Simulation summary

crystal  symmetry  system  functional  remark  total magnetic moment per atom [μB/atom]  observed
TaMnB4  R3m  +1% biaxial strain in the (0001) plane  PBEsol  -  0.22  -
BaVFeO$_4$  Cm  -  r2SCAN  -  0.00  -
W$_3$VS$_7$Se  P3m1  -1% biaxial strain in the (0001) plane  PBE+D3(BJ)  -  0.06  -
TaNbV$_2$O$_8$  P$\bar{1}$  spins alternating (001) planes  PBE  -  0.00  -
monoclinic Fe$_3$Se$_4$  -  spins alternating (010) planes  PBEsol  -  0.00  Fe3Se4 (ordered NiAs type, C2/m): saturation moment per atom = 0.0986 μB
FeCoB$_2$  Amm2  -  r2SCAN  -  0.27  -
PtPdNi2  C2/m  +1% uniaxial strain along [100]  BLYP  -  0.53  -
TiPS$_3$  R$\bar{3}$  -1% biaxial strain in the (0001) plane  PBE+D3(BJ)  -  0.13  -
MnAs  Pnma  -  PBEsol  -  0.81  MnAs (phase not stated): saturation moment per atom = 1.7 μB (low-temperature saturation value)
FeReO$_5$  P4/n  -  PBE+U  -  0.00  -
LaCeBr$_6$  P$\bar{6}$  -1.5% uniaxial strain along [0001]  PBE+D3  -  0.12  -
HfWTi$_2$O$_8$  P$\bar{4}$m2  -  PBE  -  0.11  -
MnTiAsSb  P3m1  -  LDA  -  0.87  -
NbVO$_4$  Cmmm  +0.75% biaxial strain in the (001) plane  PBEsol  not the ground state  0.00  -
Pb$_2$ZrRuO$_6$  I4/m  -  PBEsol  -  0.20  -
full-Heusler Co$_2$ZrGa  Fm$\bar{3}$m  -  PBEsol  -  0.25  -